Computed values

We ran r2SCAN meta-GGA on CsAg (space group P213) and found that its theoretical band gap Eg is 1.30 eV. When Ba2ZnWO6 (space group P-3m1) is calculated with HSE06 hybrid DFT, the theoretical band gap Eg is 4.39 eV. We ran r2SCAN meta-GGA on CaGa (space group I41/amd) and found that its theoretical band gap Eg is 0.00 eV. When BSb (space group P63mc) is calculated with r2SCAN meta-GGA, the theoretical band gap Eg is 0.97 eV. When KZr2ON2 (space group P3m1) is calculated with r2SCAN meta-GGA, the theoretical band gap Eg is 0.00 eV. We ran HSE06 hybrid DFT on Sr4W3S7 (space group Fm-3m) and found that its theoretical band gap Eg is 1.71 eV. When BaBAsO5 (space group P3121) is calculated with HSE06 hybrid DFT, the theoretical band gap Eg is 5.88 eV. When WAlCN (space group P63mc) is calculated with DD-RSH-CAM with spin-orbit coupling, the theoretical band gap Eg is 0.75 eV. In experiments on MgSiO3 (enstatite, Pbca), the band gap is 8.8 eV (300 K, normal-incidence specular reflectance). We ran DFT (PBEsol) on MgSiO3 (space group C2/m) and found that its theoretical band gap Eg is 4.51 eV. We ran HSE06 hybrid DFT on BaThS3 (space group Pnma) and found that its theoretical band gap Eg is 3.56 eV. We ran r²SCAN+U on Co6O12H5 (space group P-1) and found that its theoretical band gap Eg is 0.38 eV. We ran r2SCAN meta-GGA on BaSr4Zn2TiN6 (space group P4/nmm) and found that its theoretical band gap Eg is 0.78 eV. When AuRhS2 (space group R-3m) (start: r²SCAN) is calculated with GW (G₀W₀@r²SCAN), the theoretical band gap Eg is 1.43 eV. When HgAl2SiAs4 (space group I-42m) is calculated with G0W0 with spin-orbit coupling, the theoretical band gap Eg is 1.94 eV. We ran r²SCANh on Ca24Sn3XeO32 (space group P4/mmm) and found that its theoretical band gap Eg is 2.47 eV. We ran r2SCAN meta-GGA on YZrNbO6 (space group Pban) and found that its theoretical band gap Eg is 4.18 eV. We ran r2SCAN meta-GGA on Mn3Ge2O10 (space group Cm) and found that its theoretical band gap Eg is 1.70 eV. When Sr3Te2Br2 (space group I213) is calculated with HSE06 hybrid DFT, the theoretical band gap Eg is 3.33 eV. We ran HSE06+D3 on TlAl7P8S32 (space group I-4) and found that its theoretical band gap Eg is 3.04 eV. We ran r2SCAN meta-GGA on LiRuAl2 (space group Fm-3m) and found that its theoretical band gap Eg is 0.00 eV. We ran HSE06 hybrid DFT on SrCaInTaO6 (space group Pc) and found that its theoretical band gap Eg is 5.72 eV. When Y4C7 (space group P21/c) is calculated with HSE06 hybrid DFT, the theoretical band gap Eg is 0.27 eV. When GdNb4Se8 (space group P63/mmc) is calculated with r2SCAN meta-GGA, the theoretical band gap Eg is 0.00 eV. When Fe4B3 (space group Immm) is calculated with r2SCAN meta-GGA, the theoretical band gap Eg is 0.00 eV. We ran HSE06 hybrid DFT on AuHf2Ti9O24 (space group P2) and found that its theoretical band gap Eg is 2.20 eV. We ran HSE06+D3 on Cd3(OH)BrCl4 (space group R-3m) and found that its theoretical band gap Eg is 2.19 eV. When Rb2PaTaO6 (space group Fm-3m) is calculated with HSE06 hybrid DFT, the theoretical band gap Eg is 4.79 eV. When Zn2TiO4 (cubic inverse spinel, Fd-3m) is measured, the optical gap is 3.56 eV (direct Tauc plot, phase assigned within multiphase powder, diffuse reflectance Tauc plot). We ran DD-r²SCANH with spin-orbit coupling on Zn2TiO4 (space group R-3) and found that its theoretical band gap Eg is 6.39 eV. When GdAgCd10O8S4 (space group P1) is calculated with r2SCAN meta-GGA, the theoretical band gap Eg is 0.72 eV. We ran HSE06+D3 on GeAsS3Cl (space group P-3) and found that its theoretical band gap Eg is 3.40 eV. We ran DD-r²SCANH with spin-orbit coupling on Cu2MgTiO4 (space group C2/m) and found that its theoretical band gap Eg is 2.05 eV. We ran r2SCAN meta-GGA on V6TcRh (space group I4/mmm) and found that its theoretical band gap Eg is 0.00 eV.